DFT results

AlN (0001) face with adsorbed fluorine (F/top-layer Al atomic ratio = 0.75), C atom (in C2H6In; bonded to 3 H and In, and to Al of the surface) of reacted InMe3 (split into C2H6In (on Al and F) and CH3 (on Al)), areal coverage of 1.00 per square nanometer | r²SCAN on r²SCAN+rVV10 geometries (remark: the slab has an unscreened polarization field; other products may be lower) | Bader charge on C in the ground state: -0.60 e | Bader charge on C in the core-hole state, including the charge of the hole: -1.34 e | number of electrons gained by the adsorbate on core-hole formation from Bader analysis, which overestimates the charge transfer: 0.16
Si(100)-(2×1) with the dangling bond of every dimer atom saturated by one F, C atom (in C5H2F6O2; bonded to O and 2 C, and to Si of the surface) of reacted hexafluoroacetylacetone (enol) (inserted into a surface Si-Si bond), areal coverage of 0.85 per square nanometer | r²SCAN on r²SCAN+rVV10 geometries (remark: other products may be lower) | Bader charge on C in the ground state: -0.01 e | Bader charge on C in the core-hole state, including the charge of the hole: -0.71 e | number of electrons gained by the adsorbate on core-hole formation from Bader analysis, which overestimates the charge transfer: 0.32
hydroxylated α-Al2O3(0001) slab carrying 15.3 bridging OH groups per square nanometer of surface, C atom (bonded to O and 2 C; one of 6 alike) of intact adsorbed In(acac)3, areal coverage of 0.73 per square nanometer | r²SCAN on r²SCAN+rVV10 geometries (remark: less sure, as electrons probably drifted into a level that the hole pulls down) | Bader charge on C in the core-hole state, including the charge of the hole: -0.35 e | number of electrons gained by the adsorbate on core-hole formation from Bader analysis, which overestimates the charge transfer: 0.13
amorphous SiO2 terminated with 2.1 OSiMe3 and 2.1 OH per nm², C atom (in C5H9N2, which has no bond to the surface; bonded to H, C and N; one of 2 alike) of reacted 1,3-dimethylimidazol-2-ylidene (turned into C5H9N2 (with H from the slab, with no bond to the surface)), areal coverage of 0.69 per square nanometer | r²SCAN on r²SCAN+rVV10 geometries (remark: one small patch, and a learned potential made the glass; the surface is metastable, as it has a lower form; other products may be lower) | Bader charge on C in the ground state: 0.36 e | Bader charge on C in the core-hole state, including the charge of the hole: -0.78 e | number of electrons gained by the adsorbate on core-hole formation from Bader analysis, which overestimates the charge transfer: 0.10
bare (111)-oriented palladium surface, C atom (bonded to 3 H and C) of intact adsorbed EtOH, areal coverage of 0.95 per square nanometer | r²SCAN on r²SCAN+rVV10 geometries | Bader charge on C in the ground state: -0.01 e | Bader charge on C in the core-hole state, including the charge of the hole: -1.12 e | number of electrons gained by the adsorbate on core-hole formation from Bader analysis, which overestimates the charge transfer: 0.30
4H-SiC (space group P63mc), vanadium (V, which isn't a vacancy) on Si's site next to interstitial C, 4H polytype, charge -1, on the Si site with 4 C at 1.88 to 1.89 Å and the C site with 4 Si at 1.89 Å, atom: C with 1 C at 1.39 Å and 1 V at 1.63 Å, part of the defect | DFT-r2SCAN | ground-state Bader charge of C: -0.75 e
Si3N4(0001) (β phase, NH2: 6.0 nm⁻², NH: 6.0 nm⁻²), C atom (in a molecule with no bond to the surface; bonded to 2 O and C) of intact adsorbed EtCOOH, areal coverage of 0.67 per square nanometer | r²SCAN on r²SCAN+rVV10 geometries (remark: less sure, as electrons probably drifted into a level that the hole pulls down) | Bader charge on C in the core-hole state, including the charge of the hole: 0.48 e | number of electrons gained by the adsorbate on core-hole formation from Bader analysis, which overestimates the charge transfer: 0.15